formula	space group	case	method	remark	defect formation energy [eV]
MgZrGa2	P4/mmm	neutral Mg antisite on the Ga site (MgGa), 32-atom simulation cell, with respect to the elemental phases	HSE06	doubtful: it includes the strain energy of another functional's geometry	0.7
Y6Ge2SbSe3	P-1	neutral Sb antisite on the Y site (SbY) (next to 1 Ge, 2 Sb and 3 Se), 36-atom simulation cell, with respect to the elemental phases	PET-MAD-S 1.6 (machine-learned potential)	-	3.3
VTaC2	P4mm	neutral Ta antisite on the vanadium site (Ta_V) (site 3 of 3), 48-atom simulation cell, with respect to the elemental phases	PET-OMat-S (machine-learned potential)	-	-0.4
W2Ir5Pt	Amm2	neutral vacant W site (VW) (site 2 of 2), 32-atom simulation cell, with respect to the elemental phases	r2SCAN	-	1.9
CeNi2Al3	P6/mmm	neutral Ce antisite on the Ni site (CeNi), 36-atom simulation cell, with respect to the elemental phases	HSE06	doubtful: it includes the strain energy of another functional's geometry	3.5
Ti4MnSe8	I-4m2	neutral Mn antisite on the Ti site (MnTi), 26-atom simulation cell, with respect to the elemental phases	MACE-MPA-0 (machine-learned potential)	-	1.7
FeB-type HfSi	Pnma	neutral vacant Si site (VSi), 32-site supercell, μ_Si at the Si-rich limit	PET-MAD-S 1.6 (machine-learned potential)	-	2.3
Ba6PdAg5	C2/m	neutral Pd-on-Ag antisite (next to 8 Ba), 36-atom cell, from the pure elements	r2SCAN	-	-0.7
Hf2VS4Te2	-	neutral S vacancy (next to 1 Hf and 2 V) in a sheet, 27-atom cell, from the pure elements	r2SCAN+D3(BJ)	doubtful: it includes the strain energy of another functional's geometry	1.8
Cu3Zn	C2/m	neutral vacant Cu site (VCu) (site 3 of 3), 32-site supercell, μ_Zn at the Zn-rich limit	r2SCAN+D3(BJ)-ATM	-	0.9
TiRh4Al5	P4/mmm	neutral Al vacancy (site 3 of 3), 40-atom cell, from the pure elements	MACE-MPA-0 (machine-learned potential)	-	2.7
Sc3Co2Al4	P-6	neutral Al-on-Sc antisite, 27-atom cell, from the pure elements	SOGGA	doubtful: it includes the strain energy of another functional's geometry	0.8
CaNbSi2O7	C2	neutral H interstitial, 33-atom cell, from the pure elements	MACE-MPA-0 (machine-learned potential)	-	0.8
W3Mo3Pt2	P-4m2	neutral Pt vacancy (next to 4 Mo and 8 W), 32-atom cell, from the pure elements	r2SCAN	-	4.3
NaSr2InBr6	R3	neutral vacant Sr site (VSr) (site 2 of 2), 30-atom simulation cell, with respect to the elemental phases	r2SCAN	doubtful: a reported test of magnetic order or of stability may not show what is said of it	5.7
LaYAsSb	R3m	neutral La antisite on the Y site (LaY), 28-atom simulation cell, with respect to the elemental phases	HSE06	doubtful: it includes the strain energy of another functional's geometry	-0.1
Cu7Zn	Fm-3m	neutral Cu antisite on the Zn site (CuZn), 32-site supercell, μ_Cu at the Cu-rich limit	HSE06	doubtful: it includes the strain energy of another functional's geometry	0.0
CaMnOS	Cmc2_1	neutral interstitial H atom (H_i), 32-atom simulation cell, with respect to the elemental phases	BEEF-vdW	not the ground state; doubtful: it includes the strain energy of another functional's geometry	0.6
AuCu2In	I-4m2	neutral vacant Au site (VAu), 36-atom simulation cell, with respect to the elemental phases	r2SCAN	-	1.0
CsRbNa2Se2	P4mm	neutral Na antisite on the Rb site (NaRb), 24-atom simulation cell, with respect to the elemental phases	PET-OMat-S (machine-learned potential)	-	0.6
Sc3In2AlN6	P-3m1	neutral vacant In site (VIn), 36-atom simulation cell, with respect to the elemental phases	HSE06	doubtful: it includes the strain energy of another functional's geometry	6.5
Cu6InSi	Pmm2	neutral interstitial H atom (H_i), 32-atom simulation cell, with respect to the elemental phases	optPBE-vdW	doubtful: it includes the strain energy of another functional's geometry	1.0
Cd4Zn2S3Te3	P1	neutral Cd vacancy (site 2 of 4), 24-atom cell, from the pure elements	HSE06	doubtful: it includes the strain energy of another functional's geometry	3.2
TaIrCu4	F-43m	neutral Ta antisite on the Ir site (TaIr), 24-atom simulation cell, with respect to the elemental phases	HSE06	doubtful: it includes the strain energy of another functional's geometry	2.6